First-principles data

compound & system & method & remark & tensile surface stress along the 7.11 Å in-plane lattice vector (compression negative) [N/m] & absolute value of the shear surface stress τ$_{xy}$ with x parallel to the 7.11 Å lattice vector [N/m] \\
\hline
a free-standing (111) film of 3 cation layers cut from polar orthorhombic (Pca21) HfO2 & polar axis c, 1×2 cell, with 1 × (O²⁻ added on the positive face and O²⁻ taken off on the negative face) per 90 Å² cell & r2SCAN+rVV10 & not checked against measurements & 4.18 & 0.71 \\